Calculated properties

| compound | space group | case | method | result |
|---|---|---|---|---|
| MgO | Fm-3m | Al on Mg's site next to Ti on Mg's site, charge 0, spin 3/2, about C2v symmetry, nucleus: Mg with 6 O at 2.09 to 2.33 Å, 2.95 Å from the atom with the most spin, mean of 2 alike | r²SCAN on HSE06 geometries | e²qQ/h for ²⁵Mg 6.31 MHz; Voronoi spin population of the atom 0.033 electrons |
| C | Fd-3m | Mg on C's site next to Sn on C's site, charge +1, spin 1/2, about Cs symmetry, nucleus: Mg with 9 C at 1.83 to 2.07 Å and 1 Sn at 2.26 Å, part of the defect, 3.71 Å from the atom with the most spin | HSE | e²qQ/h for ²⁵Mg -8.46 MHz; quadrupolar asymmetry parameter η$_{Q}$ 0.81; Voronoi spin population of the atom 0.016 electrons; spin-up minus spin-down s occupation in the atom's PAW sphere -0.001 electrons; N$_{p}$↑ − N$_{p}$↓ in the atom's PAW sphere 0.006 electrons; d-projected spin magnetization within the atom's PAW sphere 0.009 electrons |